compound, space group, case, method, remark, result
wurtzite-type CoO(0001) surface with a bridging OH coverage of 5.7 nm⁻² (model of the native oxide of Co), -, "reaction O-H* + Hf(OiPr)4 → O-Hf(OiPr)3* + iPrOH (Hf(OiPr)4 = tetraisopropoxohafnium), 1.40 nm² cell, gas at 10 Pa", transition-state theory on rev-vdW-DF2//r2SCAN+rVV10, this method missed its lab check on sticking probabilities; this method nearly closes the oxide's gap, log10(k_rev/s⁻¹) at 250 °C 12.2; log10 of the probability of reaction per gas-surface collision at 250 °C 0.0
complex of two neighboring same-plane Se vacancies in a suspended monolayer of puckered SnSe, -, -, r2SCAN+rVV10 with spin–orbit coupling, an unsure charge correction; such values missed their lab check, (2+/+) thermodynamic transition level above the valence band edge 0.17 eV; (2+/+) thermodynamic transition level below the conduction band edge 1.13 eV; ε(+2/+1) − E_vac -4.47 eV; (0/2-) thermodynamic transition level above the valence band edge 0.97 eV; (0/2-) thermodynamic transition level below the conduction band edge 0.33 eV; ε(0/-2) − E_vac -3.68 eV
the reaction Al(acac)(CH3)* → Al(CH3)* + acac* on Al/Ir-terminated IrAl(110), -, acac: acetylacetonate, harmonic transition-state theory on optB88-vdW//rev-vdW-DF2, the same calculation in rev-vdW-DF2 missed its lab check on barriers; the saddle has no imaginary mode on a rigid slab; the surface itself rearranges; DFT didn't follow the whole path, "log10(kf/s⁻¹) at 200 °C 0.5; log10(kf/s⁻¹) at 300 °C 2.7; log10(kf/s⁻¹) at 400 °C 4.3; log10(k_rev/s⁻¹) at 300 °C, per site at unit coverages 8.9"
Cu, No. 225, "W solute atom at the (100) surface, unreconstructed, with the step along [011], on the vicinal (9 -1 1) surface with terraces 11.4 Å wide, one W per 7.6 Å of step", RPBE on rescaled PBEsol geometries, not checked against measurements; relaxed with another moment than this method's, "E_terrace − E_step (total energies at the most stable site of each kind, positive if the step is preferred) 0.67 eV; change in step formation energy per unit length when W moves from a terrace site to a step site -86 meV/Å; log10 enrichment factor of the preferred step site over the preferred terrace site from dilute-limit Boltzmann statistics at 25 °C 11.3; log10 enrichment factor of the preferred step site over the preferred terrace site from dilute-limit Boltzmann statistics at 200 °C 7.1; log10 enrichment factor of the preferred step site over the preferred terrace site from dilute-limit Boltzmann statistics at 400 °C 5.0"
Y-doped wurtzite Al0.75Sc0.25N with Y on 16.7% of cation sites, -, "(0001) film at -3% biaxial strain, one quasi-random Al28Sc12Y8N48 cell, lowest unconstrained path found for polarization reversal in 48 formula units", HSE06 on r2SCAN+rVV10 geometries, -, computed band gap (at the transition state) 3.93 eV
Pd, No. 225, "interstitial hydrogen, under 1 bar of H2, if no compound forms", RPBE on rescaled r2SCAN geometries, "run without spin, though r2SCAN would give the crystal moments", base-10 logarithm of the solid solubility of hydrogen at 400 °C in atoms per matrix atom -2.0; base-10 logarithm of the solid solubility of hydrogen at 800 °C in atoms per matrix atom -2.0
F⁺ fragment ion production via e⁻ + NbF2Cl → NbFCl + F⁺ + 2e⁻ in the gas phase, -, -, ωB97M-V//ωB97X-D3(BJ), not checked against measurements, reaction threshold energy from thermochemistry at 0 K 23.35 eV
unimolecular decomposition POF3⁻ → F⁻ + POF2 in vacuum, -, -, ωB97M-V//ωB97X-D3(BJ), not checked against measurements, fragmentation energy at 0 K 2.86 eV